Computed values

1. OH- and NH-covered beta-phase Si₃N₄(0001) (6.0 and 6.0 per nm², respectively), Cl atom (bonded to B; one of 2 alike) of intact adsorbed BCl3, surface coverage 0.67 nm⁻²: HSE06 ΔSCF on r2SCAN+rVV10 geometries (remark: not checked against measurements; the surface is metastable, as it has a lower form; a bond of the surface opens) Cl 2p3/2 binding energy shift relative to Cl bonded to B in gas-phase BCl₃ -2.77 eV
2. single palladium adatom at an A-type step, with its square microfacet, on Al(111): r2SCAN+rVV10 (remark: this method missed its lab check on metal adatoms; the adatom is metastable, as it's lower once it enters or rearranges the surface) Ead at the lower side of the step edge (isolated-atom reference, negative = stable) -5.600 eV